When HF adsorbed on bare cubic TaN(100), distorted (coverage 0.65 per nm², reacted: split into F (on Ta) and H (on Ta), 1 F-H bond opened) is calculated with RPBE (remark: the thin slab distorts; the surface is metastable, as it has a lower form), the min. d(F–Ta), adsorbate F to surface Ta is 1.93 Å.
We ran RPBE on atomic fluorine on the bare TaC(100) surface (surface concentration 0.78E14 cm-2) and found that its min. d(F–Ta), adsorbate F to surface Ta is 1.94 Å.